DFT results

PBEsol+SOC gives UNCl (space group P4/nmm) (remark: doubtful) a near-Fermi-level density of states (DOS, window half-width ≈ 0.4 eV) of 1.516 states/eV per atom.
MS-PBEl predicts that neutral Cr_V (8-fold site) in V4W3Cr (space group P4/mmm) (32 atoms/cell) has a near-Fermi-level density of states (DOS, window half-width ≈ 0.4 eV) of 0.869 states/eV per atom.
HSE gives Cu4SiGeTe6 (space group Cm) a near-Fermi-level density of states (DOS, window half-width ≈ 0.4 eV) of 0.086 states/eV per atom and a mixing energy relative to Cu2GeTe3 and Cu2SiTe3 in the Imm2 structure of -0.205 meV per atom.
N12 gives In substituting for Al in V3Al (space group Pm-3n) (25% In) a near-Fermi-level density of states (DOS, window half-width ≈ 0.4 eV) of 1.437 states/eV per atom.
r²SCAN predicts that a neutral Ge vacancy in BaMg4Ge2Si (space group P4/mmm) (32-atom cell) has a near-Fermi-level density of states (DOS, window half-width ≈ 0.4 eV) of 0.142 states/eV per atom.
r²SCAN predicts that Fe_Co (next to 5 Si and 3 V) in VCo2Si3 (space group R3m) (sublattice concentration 1/8) has a near-Fermi-level density of states (DOS, window half-width ≈ 0.4 eV) of 0.538 states/eV per atom.
r²SCAN gives Bi_S (site 2 of 2) in TaW3S2Se6 (space group P3m1) (sublattice concentration 1/6) a near-Fermi-level density of states (DOS, window half-width ≈ 0.4 eV) of 0.315 states/eV per atom.
MN15-L predicts that S_B in HfB2 (space group P-3m1) (sublattice concentration 1/36) has a near-Fermi-level density of states (DOS, window half-width ≈ 0.4 eV) of 0.167 states/eV per atom.
r2SCAN-L predicts that neutral Ru_Pt in WRu2Pt (space group P4/mmm) (32 atoms/cell) has a near-Fermi-level density of states (DOS, window half-width ≈ 0.4 eV) of 0.614 states/eV per atom.
GGA-PBEsol gives Cd_La in orthorhombic LaTiO3 (space group Pnma) (doped with 25% cadmium) a near-Fermi-level density of states (DOS, window half-width ≈ 0.4 eV) of 0.435 states/eV per atom.
LDA predicts that Sc4Cu3AuGa4 (space group Pm) has a near-Fermi-level density of states (DOS, window half-width ≈ 0.4 eV) of 0.597 states/eV per atom.
r²SCAN gives Ti4Ir4Si3Ge (space group Pm) a near-Fermi-level density of states (DOS, window half-width ≈ 0.4 eV) of 0.618 states/eV per atom and a mixing energy relative to TiIrSi and TiIrGe in the Pnma structure of -1.548 meV per atom.
r2SCAN+SOC predicts that Ag_Ge in beta-MoGe2 (space group I4/mmm) (sublattice concentration 1/18) has a near-Fermi-level density of states (DOS, window half-width ≈ 0.4 eV) of 0.356 states/eV per atom.
r2SCAN-L gives neutral Vac_Ag (site 3 of 4) in Ag9Zn2Al (space group P4/mmm) (24 atoms/cell) a near-Fermi-level density of states (DOS, window half-width ≈ 0.4 eV) of 0.295 states/eV per atom.
BEEF-vdW gives ordered SrGa1.5Al0.5 (space group P-6m2) a near-Fermi-level density of states (DOS, window half-width ≈ 0.4 eV) of 0.452 states/eV per atom.
r²SCAN predicts that Pt substituting for Ni in Pd7Ni (space group Fm-3m) (1 in 4) has a near-Fermi-level density of states (DOS, window half-width ≈ 0.4 eV) of 1.253 states/eV per atom, a near-E_F spin polarization of -45.54 % and a maximum spin magnetic moment on a single atom of 1.103 Bohr magnetons.